DFT results

compound & symmetry & case & method & resistivity's change with a tenth of the assumed scattering rate [%] & paramagnet's electronic thermal conductivity at 600 K by DMFT [W/(m K)] \\
\hline
NaNi4O5 & #2 & double counting: following, bands: r2scan, kelvin: 600 & r2SCAN+DMFT at 600 K & 6 & 2.0 \\